Simulation summary

When Ca2OTe (space group P4/nmm) is calculated with MS-B86bl, the cell volume per atom is 23.9 Å³/atom.
When ordered Mg0.5Hg0.5S (space group R3m) (at 2 GPa) is calculated with WC, the computed direct band gap is 0.796 eV.